Simulation summary

Task: estimate the PBE result for the (010) surface plane of intermetallic AgCu$_{2}$Sn [P2$_{1}$/m] (9.0-Å-thick slab).
Answer: mean density of states in a window of roughly ±0.2 eV centred on E$_{F}$ 0.287 states/eV per atom

Q: What does r2SCAN give for the (100) surface plane of C11b NbSi$_{2}$ [I4/mmm] (6.6-Å-thick slab)?
A: The work function Φ is 4.4 eV.
In the lab, NbSi2 (P6222) shows a work function of 4.34 eV.

Task: estimate the PBEsol result for ordered Sn$_{0.1}$Si$_{0.9}$ [R3m].
Answer: theoretical electronic gap between occupied and empty levels 0.000 eV

Task: estimate the PBEsol result for the (110) surface plane of intermetallic Fe$_{3}$Sn [Fm$\bar{3}$m] (6.3-Å-thick slab).
Answer: work function Φ 4.6 eV